Simulation summary

With DFT (r2SCAN), we obtain for Lomer edge dislocation with an Al interstitial in Si (Fd-3m) (Burgers vector 1/2⟨110⟩, line along ⟨110⟩, glide plane (001), core structure: 5/7 ring, one defect per 15.4 Å of line) (remark: this method missed its lab check; the crystal between the cell's cores is strongly sheared) an Eb to the dislocation (Eb > 0 attractive), EF − E_VBM = 0.21 eV of 1.15 eV and an Eb to the dislocation (Eb > 0 attractive), EF − E_VBM = 0.54 eV of 1.78 eV. With HSE06 on r2SCAN geometries, we obtain for B_C at the Si-core 30° Shockley partial in the basal plane of SiC (P6_3mc) (4H polytype, Burgers vector 1/3⟨1-100⟩, line along ⟨11-20⟩, glide plane (0001), core structure: glide set, with its core atoms paired along the line, one defect per 12.3 Å of line) (remark: the same calculation in r2SCAN missed its lab check in Si) a dislocation binding energy of the defect with charge -1, positive if attractive of 0.54 eV and a dislocation binding energy of the defect with charge +1, positive if attractive of 2.59 eV. With DFT (r2SCAN), we obtain for Mn_Ga substitutional defect at a 90° Shockley partial with As core in GaAs (F-43m) (Burgers vector 1/6⟨112⟩, line along ⟨110⟩, glide plane (111), core structure: glide set, with the double-period reconstruction, one defect per 16.0 Å of line) (remark: this method missed its lab check in Si; includes the potential of a charged line, which depends on the cell) a dislocation binding energy of the defect with charge -1, positive if attractive of 0.72 eV. With HSE06 on r2SCAN geometries, we obtain for Li_i at the ⟨c⟩ screw threading dislocation core in GaN (P6_3mc) (Burgers vector [0001], line along [0001], lowest core structure found, one defect per 10.4 Å of line) (remark: the same calculation in r2SCAN missed its lab check in Si) a dislocation binding energy of the defect with charge +1, positive if attractive of 1.02 eV.